First-principles data

- AlIn2GaP3As (space group P1): r²SCAN+rVV10 (remark: doubtful: it includes the strain energy of another functional's geometry) mixing enthalpy with respect to Cm In$_3$GaP$_3$As and Cm Al$_3$GaP$_3$As 7.597 meV atom⁻¹
- TiGe2O6 (space group C222): rSCAN (remark: doubtful: it includes the strain energy of another functional's geometry) mixing enthalpy with respect to P6222 TiO$_2$ and P6222 GeO$_2$ -17.16 meV atom⁻¹